DFT results

With PET-OMat-S (machine-learned potential), we obtain for CoW2Ge3Si3 [I4mm] an elastic tensor component C44 of 37.97 GPa, a Voigt-Reuss-Hill Poisson ratio ν_VRH of 0.319, a vL (polycrystal) of 5.322 km/s, a S-wave velocity of the polycrystalline material of 2.745 km/s and a Debye temperature from elastic constants of 379.0 K. Calculations on Cd4SeTe3 [P3m1, no. 156] (biaxially strained by -2% in the (0001) plane) with DFT-PBE (remark: without LO-TO splitting) yield a highest optical phonon frequency at Γ of 177 cm^-1. With MACE-MPA-0 (machine-learned potential), we obtain for SnGe5N8 [R-3m, no. 166] a bulk elastic modulus of 193 GPa. Calculations on Au3Pd2Cu2Al2 [P3m1, no. 156] with EAM (force field) yield an elastic tensor component C11 of 143.7 GPa, an elastic tensor component C12 of 99.91 GPa, an elastic tensor component C13 of 76.16 GPa, an elastic tensor component C33 of 175.6 GPa and an elastic tensor component C44 of -4.70 GPa. Calculations on AgIn2 [I4/mmm, no. 139] with DFT-PBE yield a ρ of 7.916 g/cm^3, an average nearest-neighbor distance of 3.063 Å, a unit-cell parameter a of 3.299 Å, a cell length c of 13.01 Å and a mean distance d_avg of the 12 nearest atoms from the Ag site of 3.141 Å. Calculations on MgZnO2 [R-3m, no. 166] ((0001) in-plane biaxial strain of +2%, no out-of-plane cell relaxation) with DFT-PBE yield an electron band mass of 0.24 m_e. Calculations on GaB3N2P2 [Amm2, no. 38] (P = 1.5 GPa) with DFT (LDA) yield an atomic volume of 10.0 Å^3/atom. With DFT-PBEsol, we obtain for HFeSe2 [Pnnm] (+0.8% biaxial strain in the (001) plane) a DOS near EF (about ±0.2 eV) of 0.471 states/eV per atom, a spin polarisation of the electronic states near the Fermi level of 4.31 %, a maximum local spin moment of 0.732 μ_B, a total energy per atom referenced to zero strain of 1.143 meV atom⁻¹ and a mean biaxial stress (tension positive) of 1.644 GPa. With DFT-PBE, we obtain for NbW2Mo2 [Fmm2] (+1.5% biaxial strain in the (001) plane) a DOS near EF (about ±0.2 eV) of 0.497 states/eV per atom, a total energy per atom referenced to zero strain of 9.118 meV atom⁻¹ and a mean biaxial stress (tension positive) of 5.843 GPa. Calculations on Ga4TeSeS2 [P3m1, no. 156] with rVV10 yield a heat of formation of -0.55 eV atom⁻¹. Calculations on Cd5S3Se2 [R3m, no. 160] ((0001) in-plane biaxial strain of +2%, no out-of-plane cell relaxation) with DFT-r2SCAN yield a lowest ω_opt(Γ) (< 0 if imaginary) of 26.92 cm^-1. Calculations on MnBi2S4 [R-3m, no. 166] with rev-vdW-DF2 yield a maximum local spin moment of 4.267 μ_B. With DFT-PBE, we obtain for zinc-blende SnC [F-43m, no. 216] an atomic volume of 16.9 Å^3/atom. Calculations on an isolated sheet of SnBi2Te4 (lattice fixed to that of GeBi2Te4) with MACE-MPA-0 (machine-learned potential) yield a lowest ω_opt(Γ) (< 0 if imaginary) of 25.64 cm^-1. Calculations on MnNiCl2I2 [Cm, no. 8] (under uniaxial strain of +1.6% in the [001] direction) with rev-vdW-DF2 yield an atomic volume of 25.9 Å^3/atom. With PET-OMAD-S+D3(BJ) (machine-learned potential), we obtain for berndtite (SnS2) [P-3m1, no. 164] (biaxially strained by +2% in the (0001) plane) a lowest ω_opt(Γ) (< 0 if imaginary) of 204.1 cm^-1. With GW (G0W0@PBE), we obtain for SrC2-I (under uniaxial strain of +3% in the [110] direction) a calculated energy band gap of 3.61 eV. Calculations on ScGaN2 [P3m1] with LAK yield an atomic volume of 13.3 Å^3/atom. Calculations on Al3GaO6 [Cm, no. 8] ((010) in-plane biaxial strain of +4.5%, no out-of-plane cell relaxation) with DFT-PBE yield a total energy per atom referenced to zero strain of 49.66 meV atom⁻¹ and a mean biaxial stress (tension positive) of 15.93 GPa. Calculations on ZrTi2Zn2Sn2 [Fmmm, no. 69] ((010) in-plane biaxial strain of -3%, no out-of-plane cell relaxation) with DFT-PBE (remark: doubtful: the average over energy may be far from the value at the Fermi level itself, and can even change the other way) yield a DOS near EF (about ±0.2 eV) of 0.696 states/eV per atom. With DFT-PBE, we obtain for AgAl [Pmmn, no. 59] (remark: without LO-TO splitting) a highest optical phonon frequency at Γ of 278 cm^-1. Calculations on TiSiO4 [C2, no. 5] (biaxially strained by -1% in the (010) plane) with DFT-PBEsol (remark: doubtful) yield a directionally averaged hole effective mass (harmonic mean) of 2.141 m_e. Calculations on KNa3Ga6 [I4mm, no. 107] (biaxially strained by +3% in the (001) plane) with DFT (LDA) (remark: doubtful: the k-mesh, or the interpolation on it, may be too coarse) yield a DOS near EF (about ±0.2 eV) of 0.080 states/eV per atom. With B3PW91, we obtain for Cu2S [Pn-3m, no. 224] ((001) in-plane biaxial strain of +3%, no out-of-plane cell relaxation) a calculated energy band gap of 2.85 eV. Experiment gives unstrained Cu2S (phase not stated) a band gap of 1.2 eV.